| formula | space group | method | E$_{form}$ [eV per atom] | experiment |
|---|---|---|---|---|
| Zn$_{5}$Cu$_{12}$PbGe$_{6}$Se$_{24}$ | C2 | DFT-HSE06 | -0.46 | - |
| Cu2HfI6 | C2/m | r2SCAN+D4 | -0.65 | - |
| spinel-type MoLi$_{2}$O$_{4}$ | - | r2SCAN+U | -2.23 | MoLi2O4 (R-3): formation enthalpy = -363.36 kcal/mol (298 K) |
| Fe$_{4}$MnTe$_{4}$ | Pmm2 | DFT-r2SCAN | -0.13 | - |
| Au$_{7}$Cu$_{11}$Si$_{2}$ | C2 | DFT-r2SCAN | -0.03 | - |
| InNi$_{4}$Sm | F$\bar{4}$3m | DFT-r2SCAN | -0.34 | - |
| Li$_{2}$GeSe$_{3}$ | Cmc2$_{1}$ | r2SCAN+rVV10 | -0.89 | - |
| V$_{7}$Lu$_{3}$SbSiO$_{24}$ | P1 | DFT-HSE06 | -2.67 | - |